DFT results

DFT (LDA) gives Ga4 Se1 Te5 (Cm) (remark: doubtful: the cell and its end members may not have kept one structure) a mixing enthalpy with respect to C2/m Ga2Se3 and C2/m Ga2Te3 of 15.08 meV atom⁻¹.